Al(CH3CH(CH2)CH3)Cl2 adsorbed on Al-terminated Ni2Al3(10-11) | rev-vdW-DF2 | d_min(Al_ads-Al_surf): 2.54 angstrom | minimum bond length from adsorbed-species chlorine to surface aluminum: 2.38 angstrom | length of the Al–C bond in the adsorbed state: 1.98 angstrom | length of the longest C-C bond within the adsorbed species: 1.54 angstrom | longest aluminum-chlorine bond length in the adsorbate: 2.38 angstrom